formula & space group & case & functional & V$_{rel}$ (q = 0) [Å³] & (dE_f/dε_∥)_min over orientations, (001) biaxial strain, tension positive, q = 0 [meV/%] & (dE_f/dε_∥)_max over orientations, (001) biaxial strain, tension positive, q = 0 [meV/%] & strain derivative of the defect formation energy for uniaxial stress along [110] (tensile strain positive), charge state 0, minimum over defect orientations [meV/%] & maximum ∂E$_{form}$/∂ε over orientations, uniaxial tension along [110] with lateral relaxation, charge state 0 [meV/%] \\
\hline
C & Fd-3m & O on C's site next to interstitial C, in its lowest form at each charge & r2SCAN meta-GGA & 10.0 & -504 & -502 & -453 & -44 \\